{"compound": "tetragonal (P42/nmc) Hf0.5Zr0.5O2 co-doped with 3.12 at.% Al and 3.12 at.% Ta (cation basis)", "system": "fully relaxed, single Hf15Zr15AlTaO64 SQS", "method": "PBEsol", "remark": "the same calculation in r2SCAN+rVV10 missed its lab check", "energy relative to the polar Pca21 phase [meV per formula unit]": 34.8}
{"compound": "B-doped antipolar orthorhombic Pbca ZrO2 with 12.5% B on the cation sites and 3.12% charge-compensating O vacancies on the O sites", "system": "fully relaxed, single Zr28B4O62 SQS", "method": "PBEsol", "remark": "not checked against measurements; the polar phase is strongly distorted", "energy relative to the polar Pca21 phase [meV per formula unit]": 1.8}